{"compound": "double perovskite strontium aluminum tantalate", "space_group": "Fm-3m", "system": "neutral Al-on-Ta antisite (Al_Ta), 40-atom cell", "method": "LAK", "total magnetic moment per cell [Bohr magnetons]": 1.983, "highest spin magnetic moment among all atomic sites [Bohr magnetons]": 0.209}
{"compound": "L11 PtPd", "method": "DFT-LDA", "average DOS within approximately ±0.2 eV of the Fermi level [states/eV per atom]": 1.840, "average band velocity magnitude at EF [10⁵ m/s]": 3.490}
{"compound": "ordered In0.5Ga0.5S0.5Se0.5", "space_group": "R3m", "method": "PBE+D3(BJ)", "E_f [eV/atom]": -0.6}
{"compound": "SnGeSb4S3Te5", "space_group": "Pm", "method": "DFT-LDA", "atomic volume [Å^3/atom]": 28}
{"compound": "(110)-oriented zinc-blende gallium mononitride surface", "space_group": "F-43m", "system": "9.6 Å film", "method": "BLYP", "IP [eV]": 5.5, "experimental value": "GaN (P63mc): ionisation energy = 7.5 eV (p-type; sum of electron affinity and band gap)"}
{"compound": "Pt4O4SeS3", "space_group": "P3m1", "system": "sheet, 1 layer", "method": "DFT-LDA", "remark": "doubtful", "IP [eV]": 5.6}
{"compound": "CoFe", "system": "(010) slab, about 8 Å thick ({110} on the underlying cubic axes), with Ru for the outermost Fe", "method": "DFT (PBEsol)", "average DOS within approximately ±0.2 eV of the Fermi level [states/eV per atom]": 1.282, "spin polarization around the Fermi energy [%]": -39.83, "highest spin magnetic moment among all atomic sites [Bohr magnetons]": 2.611}
{"compound": "(11-20)-oriented TaMoC2 surface", "space_group": "P-6m2", "system": "4.4 Å film", "method": "r2SCAN meta-GGA", "electron work function [eV]": 4.2}
{"compound": "WMoC", "space_group": "P3m1", "method": "DFT (PBEsol)", "elastic stiffness constant C13 [GPa]": 232.2, "elastic stiffness constant C33 [GPa]": 527.7, "elastic stiffness constant C44 [GPa]": 156.2, "Poisson's ratio (Hill)": 0.280, "isotropic aggregate VP [km s⁻¹]": 6.330, "polycrystalline transverse sound velocity [km s⁻¹]": 3.500}
{"compound": "Cs2CaZnBr6", "space_group": "Fm-3m", "method": "PET-MAD-S 1.6 (machine-learned potential)", "E_f [eV/atom]": -2.0}
{"compound": "(001)-oriented VW2Si6 surface", "space_group": "Immm", "system": "14.3 Å film", "method": "r2SCAN meta-GGA", "electron work function [eV]": 4.9}
{"compound": "(110)-oriented β′-MgAg surface", "system": "7.0 Å film", "method": "DFT (PBE)", "remark": "doubtful: it includes the strain energy of another functional's geometry", "E_surf [J/m^2]": 0.8}
{"compound": "Rb2Al2As2O7", "space_group": "Imm2", "system": "N substitutional on O (N_O) (3-fold site), 14.3% N", "method": "DFT (PBEsol)", "total magnetic moment per cell [Bohr magnetons]": 1, "highest spin magnetic moment among all atomic sites [Bohr magnetons]": 0.559}
{"compound": "(001)-oriented ordered Hf0.5Zr0.5O2 surface", "space_group": "P-421m", "system": "19.3 Å film", "method": "HSE06@PBE", "calculated energy band gap [eV]": 5.4}
{"compound": "(100)-oriented Ni2GaSb surface", "space_group": "Pmn21", "system": "5.5 Å film", "method": "DFT (PBE)", "average DOS within approximately ±0.2 eV of the Fermi level [states/eV per atom]": 0.663}
{"compound": "GeBi4Te7", "space_group": "P-3m1", "system": "neutral missing Bi atom (V_Bi) (site 2 of 2), 36-atom cell, from the pure elements", "method": "PET-OMat-S (machine-learned potential)", "remark": "doubtful: it includes the strain energy of another functional's geometry", "ΔEf [eV]": 1.8}
{"compound": "graphite (carbon)", "space_group": "P63/mmc", "system": "under +3% of biaxial strain in the (0001) plane", "method": "rVV10", "lattice parameter along the a axis [Å]": 2.544, "lattice parameter c [Å]": 6.743, "experimental value": "unstrained C (graphite, P63/mmc): a = 2.461, c = 6.709 Å"}
{"compound": "Al2Cu", "space_group": "Immm", "method": "r2SCAN+D3(BJ)", "average DOS within approximately ±0.2 eV of the Fermi level [states/eV per atom]": 0.324, "average band velocity magnitude at EF [10⁵ m/s]": 11.24}
{"compound": "Mg3SnGe2Si2N8", "space_group": "P1", "method": "DFT (PBE)", "mean Sn–neighbor distance (4 nearest neighbors) [Å]": 2.318}
{"compound": "(001)-oriented rock-salt hafnium(III) nitride surface", "space_group": "Fm-3m", "system": "6.8 Å film", "method": "DFT (PBEsol)", "electron work function [eV]": 2.4, "experimental value": "HfN (Fm-3m): work function = 3.7 eV"}
{"compound": "GaAl2As3", "space_group": "I-4m2", "system": "(100) surface, 8.0 Å film", "method": "HSE06 hybrid DFT", "IP [eV]": 5.7}
{"compound": "HfSn2", "space_group": "P6222", "method": "r2SCAN+SOC", "average DOS within approximately ±0.4 eV of the Fermi level [states/eV per atom]": 0.388}
{"compound": "Cu2ZnSnS2Se2", "space_group": "Fmm2", "system": "neutral missing S atom (V_S), 32-atom cell", "method": "DFT (PBEsol)", "calculated energy gap between occupied and unoccupied states [eV]": 0.034}
{"compound": "(100)-oriented Hf2Pd surface", "space_group": "I4/mmm", "system": "9.8 Å film", "method": "DFT (PBE)", "average DOS within approximately ±0.2 eV of the Fermi level [states/eV per atom]": 0.791}
{"compound": "BaSrTi2O6", "space_group": "Cm", "system": "neutral Ti vacancy (site 1 of 2), 30-atom cell, from the pure elements", "method": "AM05", "remark": "doubtful: it includes the strain energy of another functional's geometry", "ΔEf [eV]": 14.8}
{"compound": "(010)-oriented CoNiGeSi surface", "space_group": "P21/m", "system": "8.1 Å film", "method": "DFT (PBEsol)", "electron work function [eV]": 4.7}
{"compound": "ordered Sn0.5Si0.25Ge0.25O2", "space_group": "Immm", "method": "DFT-LDA", "electron band mass [m_e]": 0.24}
{"compound": "Al3Nb3N8", "space_group": "P-6", "method": "DFT-LDA", "electron band mass [m_e]": 0.83}
{"compound": "SnSi2Ge3", "space_group": "I-4m2", "system": "neutral Sn-on-Si antisite (Sn_Si), under +1% of biaxial strain in the (001) plane, 54-atom cell", "method": "DFT (PBEsol)", "mean outward relaxation of the nearest neighbours around the defect [Å]": 0.163, "largest host-atom relaxation distance [Å]": 0.183}
{"compound": "ordered Mg0.5Zn0.5Te", "space_group": "P3m1", "method": "DFT (PBE)", "lattice parameter along the a axis [Å]": 4.470, "lattice parameter c [Å]": 14.77, "density ρ [g/cm^3]": 4.481, "nearest-neighbor distance averaged over all atoms [Å]": 2.725, "minimum nearest-neighbour distance [Å]": 2.684}
{"compound": "KCoMnAs2", "space_group": "I-4m2", "system": "neutral Mn vacancy, 25-atom cell", "method": "DFT (PBEsol)", "remark": "doubtful", "average DOS within approximately ±0.4 eV of the Fermi level [states/eV per atom]": 0.579, "spin polarization around the Fermi energy [%]": -33.22, "total magnetic moment per cell [Bohr magnetons]": 5.892, "highest spin magnetic moment among all atomic sites [Bohr magnetons]": 1.854}
{"compound": "ordered Ga0.8Al0.2As", "space_group": "Cm", "method": "DFT (PBEsol)", "remark": "doubtful: it relaxed to a cell whose proportions differ from the given one's by over 8%; without LO-TO splitting", "top zone-centre optical mode [cm⁻¹]": 368}